First-principles data

antiparallel vdW heterojunction of 1L HfS₂ on 1L ZrS₂ during interlayer slip from AbC-AcB to AbC-BaC, stacking order: bottom → top, anions: uppercase, in-plane lattices: strained to match
functional: rev-vdW-DF2
remark: not checked against measurements; this method probably binds layers somewhat too strongly
interlayer binding energy in AbC AcB stacking: 17.98 meV Å⁻²
sliding barrier out of AbC AcB stacking: 13.00 meV per unit cell
area-normalised sliding barrier from the AbC AcB stacking: 1.135 meV Å⁻²
sliding barrier out of AbC BaC stacking: 10.55 meV per unit cell

AbA BcB CaC AbA BcB CaC AbA BcB-stacked 8-layer WS₂, sites labeled bottom to top, uppercase for anions and lowercase for cations
functional: optB86b-vdW
remark: not checked against measurements; this method probably binds layers somewhat too strongly
interlayer binding energy Eb per interface: 25.17 meV Å⁻²

a 4-layer stack of WSe2 in AbA BcB CaC AbA stacking, sites lettered from the bottom, anions in capitals
functional: optB86b-vdW
remark: not checked against measurements; sensitive to the choice of valence shells
interlayer binding energy Eb per interface: 24.80 meV Å⁻²

polar monolayer CuInP₂S₆ carrying a H-WTe₂ monolayer on top, √3×√3 on 1×1 cells, rotated by 30°, the polar layer strained to fit, the polar layer's dipole away from H-WTe2, which lies on its side without the Cu
functional: rev-vdW-DF2
remark: not checked against measurements; sensitive to the choice of valence shells
interlayer binding energy per unit area: 19.99 meV Å⁻²
spacing of the atomic planes bounding the van der Waals gap: 3.290 angstrom

bilayer of BiTeI (Te-Bi-I from the bottom) on BiTeI (I-Bi-Te from the bottom) sliding from AcB CaB to AcB AbC stacking, sites labeled bottom to top, uppercase for anions and lowercase for cations
functional: rev-vdW-DF2
remark: not checked against measurements; sensitive to the choice of valence shells
interlayer binding energy per unit area: 17.55 meV Å⁻²
interlayer sliding barrier: 30.31 meV per unit cell
area-normalized sliding barrier: 1.846 meV Å⁻²
peak shear stress between the layers: 377 MPa

2D heterojunction of monolayer PtS₂ and polar α-In₂Se₃-structured monolayer Al₂Te₃, 2×2 on √3×√3 R30°, polar layer lattice-matched by strain and polarized away from PtS₂, contact on its octahedral side
functional: r2SCAN+rVV10
remark: not checked against measurements
interlayer binding energy per unit area: 13.87 meV Å⁻²
spacing of the atomic planes bounding the van der Waals gap: 3.550 angstrom
electrostatic potential jump across the slab, top minus bottom vacuum: -1.595 V
number of electrons transferred per unit area from the polar layer to PtS₂: 4.79 ×10¹² cm⁻²

bilayer of H-MoSeTe (Te-Mo-Se from the bottom) on H-MoSeTe (Se-Mo-Te from the bottom) sliding from AbA BcB to AbA CaC stacking, sites labeled bottom to top, uppercase for anions and lowercase for cations
functional: optB86b-vdW
remark: not checked against measurements; sensitive to the choice of valence shells
interlayer binding energy per unit area: 24.28 meV Å⁻²
interlayer sliding barrier: 17.27 meV per unit cell
area-normalized sliding barrier: 1.720 meV Å⁻²
peak shear stress between the layers: 442 MPa

a bilayer of GaSe-type GaInSe2 (Se-Ga-In-Se from the bottom) on GaSe-type GaInSe2 (Se-In-Ga-Se from the bottom) sliding from AbbA BaaB to AbbA CbbC stacking, sites lettered from the bottom, anions in capitals
functional: LDA
remark: not checked against measurements; the LDA lacks long-range dispersion
interlayer binding energy (in AbbA CbbC stacking): 10.00 meV/Å²